Simulation summary

According to ωB97X-D3(BJ), gaseous Fe(C4H6) (name: (butadiene)iron) has a shortest Fe–C bond length (central atom to ligand) of 2.046 Å and a max. central atom-ligand distance d(Fe-C) of 2.265 Å. At the PBEsol ΔSCF on r2SCAN+rVV10 geometries level, a surface Hf atom (bonded to 6 O, and to Cl of the adsorbate; 1.6 Å below the adsorbate-free surface's top heavy atom; one of 2 alike) beside intact adsorbed TaCl5 on hydroxylated monoclinic HfO2(-111), with 2.3 terminal OH and 2.3 bridging OH per nm² (coverage 0.76 per nm²) (remark: its lab check passed, but had no case like this; its calibration, in a metal, may not carry over; a bond of the surface opens; less sure for a transition metal in a compound) shows a Hf 4f7/2 binding energy (referenced to the vacuum level of the adsorbate-free surface, calibrated to one measured line) of 21.15 eV. At the HSE06-D3(BJ)//r2SCAN+rVV10 with a CCSD(T) cluster correction level, the etch step (*O)3Si(NH2) + HF(g) → (*O)2SiF(NH2) + *OH (HF breaking the Si-O back bond) on SiO₂(101) surface in the α-cristobalite phase with a silanol number of 4.9 OH/nm² (single silanols) (lateral cell size: 1.63 nm²) (remark: r2SCAN+rVV10 missed its lab check on barriers; a higher saddle may lie on the way) shows an E(TS) − E(adsorbed reactants) of 1.54 eV, a TS energy relative to isolated reactants of 0.86 eV and a reverse barrier height of 0.53 eV. According to PBEsol + dilute-defect thermodynamics, interstitial Hf (Hfᵢ) in hafnium disilicide in Cmcm, orthorhombic (lowest-energy non-dumbbell interstitial found, in an open site) (remark: not checked against measurements) has an apparent activation energy of defect formation at 300 °C in the perfectly stoichiometric compound of 6.23 eV, an effective formation energy at 300 °C with 0.2 at.% excess Hf of 4.58 eV and an effective formation energy at 300 °C with 0.2 at.% excess Si of 7.06 eV. According to r2SCAN on r2SCAN+rVV10 geometries, an F atom (bonded to C; one of 6 alike) of intact adsorbed hexafluoroacetylacetone (enol) on hydroxylated monoclinic ZrO2(-111), with 4.5 bridging OH per nm² (coverage 0.75 per nm²) (remark: at best metastable, as a reacted form is lower; a bond of the surface opens) has an initial-state Bader charge of F (no core hole) of -0.66 e, a q_Bader(F) with the core hole (hole charge included) of 0.07 e, an increase in the adsorbate's Bader electron population with the core hole (an overestimate of the charge transfer) of 0.15 and an initial-state ΔBE(F 1s) range across like atoms (max − min) of 0.18 eV. According to r²SCAN, a Si dangling bond (backed by three Si, a model of the Pb1 centre) near the interface of SiO₂ on Si(001) (Si side of interface 2, d = 0.7 Å) (remark: one site in one model; one charge is only metastable; the same calculation in HSE06 failed its lab check) has a Fermi energy relative to the Si VBM at which charge states +1 and 0 are equally stable of -0.38 eV. At the GGA-PBEsol level, a (110)-oriented TiO₂/ZrO₂ superlattice in the rutile structure (3 and 1 cation planes in turn, stress-free, space group Pm, the ideal rutile cell's axes a ≤ b, single domain at 0 K and fixed strain) (remark: the same calculation in r2SCAN+rVV10 missed its lab check; the rutile cell can't hold a distortion that may lower it; functionals give different space groups; the cell is polar, so this may be a frozen ferroelectric's response; undoped rutile TiO2 comes out much too soft) shows a mean static relative permittivity of 103, a zero-frequency relative permittivity along the layer normal of 117, a static k-value in the a direction of 74.6, an εb(0) of 74.6 and a static permittivity εc of 158. At the r²SCAN level, Hf₀.₅Zr₀.₅O₂:La (Pca2₁, 6.25% cation-site substitution, 1.56% of O sites vacant for charge balance) ((111)-oriented film, ε = -1% (biaxial), one Hf₁₅Zr₁₅La₂O₆₃ special quasirandom structure, monodomain, x1 along the long cell axis, x3 along P referenced to fluorite) (remark: not checked against measurements) shows an effective d33 of a film clamped by its substrate, along the film normal of -5.92 pm/V. According to DFT-LDA, wz-ZnO with 6.25% of the O sites vacant and no compensating defects (Zn₄₈O₄₅ supercell, zero stress) (remark: not checked against measurements) has a static dielectric constant perpendicular to c at fixed strain of 9.79 and a static dielectric constant along c at fixed strain of 10.52. According to TASK on r2SCAN geometries, C-substituted InAs (F-43m, 1.56% C occupancy on the As site, 2.8×10²⁰ cm⁻³) (periodic impurity array (q = 0), undoped r2SCAN+rVV10 latt. params., w/o SOC) (remark: not checked against measurements) has a ratio of free-hole concentration to dopant concentration of 1. At the ωB97M-V/SMD//B3LYP-D4 level, the first transition state in the aqueous cleavage of the Ga-O bond of Ga(OH)2(H2O)-OGa(OH)2(H2O) (a cluster model of Ga2O3) by oxalic acid (3 further explicit waters, etchant at 1 mol/L, a path on which the metal first binds the new group; at this point: Ga-O forms) shows a Wiberg bond index of the Ga–O bond to the leaving group of 0.50, a q_IAO(central Ga) of 1.41 e, a partial charge on the leaving oxygen from intrinsic atomic orbital analysis of -0.84 e and a bond order (Wiberg) of the nascent Ga–O bond of 0.04. According to r2SCAN+rVV10, Ru grown pseudomorphically on fcc Co(110) (2 ML) has a workfunction of 4.82 eV, a min. distance, first deposited layer to substrate cobalt atoms of 2.57 Å, a net atomic charge from Bader analysis, per first-layer atom of -0.09 e, a magnitude of the Hirshfeld spin moment per top-layer atom of 0.34 μ_B and a surface d-band center vs. EF, top layer of -1.69 eV. At the HSE06 ΔSCF on r2SCAN+rVV10 geometries level, a Cl atom (in Cl3Ti; bonded to Ti; one of 2 alike) of the adsorbed product of the step O-H* + TiCl4 → O-TiCl3* + HCl on amorphous InGaZnO₄ surface at a coverage of 6.9 OH per nm² (at a coverage of 0.86/nm²) (remark: not checked against measurements; one small patch, and a learned potential made the glass; the surface is metastable, as it has a lower form; the product may have lower forms) shows a ΔBE(Cl 2p3/2) vs. Cl bonded to Ti in TiCl₄(g) of -2.53 eV. According to rev-vdW-DF2//r2SCAN+rVV10, tricarbonyl(trimethylenemethane)ruthenium adsorbed on a full inhibitor layer of trimethoxy(propyl)silane (bound by Si(nPr)(OMe)3 → SiC5H13O2* + CH2O* + ½ H2; 2.0 per nm²), less one molecule per cell, on bare Mo(110) (1.54 nm² cell) (remark: not checked against measurements; the adsorbed molecule has taken so much charge that it has all but reacted) has an E_ads of the molecule (negative = bound) of -4.87 eV. According to ωB97M(2)//PBE0-D3(BJ), the gas-phase reaction SiH2Cl2 → SiHCl2 + H has a bond dissociation enthalpy (BDE) at 298 K of 386.2 kJ mol⁻¹. According to rev-vdW-DF2, an ordered monolayer of the phosphonic acid C4H11O3P (R-PO(OH)2 → RPO3* + H2, R = butyl) on pristine (111) facet of Cu (coverage 4.55 molecules nm⁻², 1 per surface cell) (remark: not checked against measurements) has an energy change per molecule on reaction of the gas with the uncoated surface (negative if energy is released) of -0.87 eV, a reaction energy per unit area relative to the uncoated surface and gas-phase molecules (negative = favorable) of -4.0 eV/nm² and a Φ_bare of 5.08 eV. At the rev-vdW-DF2 level, substitutional Mo at the Ir site 2.3 Å below the Al/Ir-terminated IrAl(110) surface shows a height h of Mo above the top atoms of the bare surface of -2.06 Å, a distance of Mo from the ideal lattice position of 0.30 Å, a Mo–Ir NN distance of 2.50 Å, a Mo–Al NN distance of 2.62 Å, a q_Bader(Mo) of -0.32 e and a maximal displacement magnitude among host atoms of 0.29 Å. At the HSE level, an Al interstitial defect (Alᵢ) in indium antimonide (chemical potentials referenced to the elemental phases) (remark: an unsure finite-size correction; a lower state may be missing; not checked against measurements) shows a defect formation energy at mid-gap of 1.55 eV, an energetically most favorable charge state, Fermi level halfway between VBM and CBM of 1 e and a defect formation energy at the valence band maximum (q = +1) of 1.37 eV. At the r2SCAN+rVV10//rev-vdW-DF2 level, surface-bound Ti(CH₃)₂Cl₂ on aluminum-terminated Al₃Ti(110) (remark: the same calculation in rev-vdW-DF2 missed its lab check) shows a reaction energy to form it from solid titanium and gaseous CH₄, HCl and H₂ of -3.41 eV. According to r2SCAN+rVV10, the band of the Ta-O stretch of OH bonded to Ta (mixed with the bend of OH bonded to Ta; the lower in wavenumber of 2 such; one mode per cell) on OH-terminated amorphous Ta₂O₅ (4.7 OH nm⁻²) (slab model with a cell area of 1.3 nm²) (remark: one small patch, and a learned potential made the glass) has a mean length of the bonds involved in the stretch of 1.975 Å and a longitudinal interatomic force constant (Cartesian IFC) of the bond of 13.8 eV/Å². According to RPBE//r2SCAN+rVV10, the reaction OH* + aniline → NHPh* + H2O (surface group's replacement) on wurtzite ZnO(0001) with a bridging hydroxyl coverage of 5.6 OH/nm² (1.08 nm² simulation cell) (remark: not checked against measurements; the polar slab has an unscreened field; the product isn't quite the equation's) has an ETS relative to separated reactants of -0.05 eV and a reverse barrier from the adsorbed products of 0.02 eV. According to r²SCAN, a free-standing 0.46 nm thick (100) film of ZrN in Fm-3m (2 atomic layers, 300 K, current along [001]) (remark: not checked against measurements) has a G_ball/W (ΔEF = -0.2 eV) of 6.41 G₀/nm, a G_ball/W (ΔEF = -0.1 eV) of 7.04 G₀/nm, a G_ball/W (ΔEF = +0.1 eV) of 7.68 G₀/nm and a G_ball/W (ΔEF = +0.2 eV) of 8.06 G₀/nm. According to r2SCAN-D4/SMD//B3LYP-D4 with no outer waters, the aqueous conversion of [Fe(C5H7O2)(H2O)4]⁺ (octahedral, quintet, ligand bound by 2 carbonyl O) to [Fe(C5H7O2)(H2O)3]⁺ (trigonal bipyramidal, quintet, ligand bound by 2 carbonyl O) (balanced by liquid water; ligand, in any protonation state: acetylacetonate) (remark: not checked against measurements) has a ΔG°(25 °C) of 16.4 kJ mol⁻¹. According to scalar-relativistic MP2, an isolated system of one neutral helium atom and one neutral tin atom (lowest electronic state found, head-on collision, vs. center-of-mass energy) (remark: not checked against measurements) has a minimum internuclear distance at a collision energy of 1000 eV of 0.2832 Å and a minimum internuclear distance at a collision energy of 3000 eV of 0.1605 Å.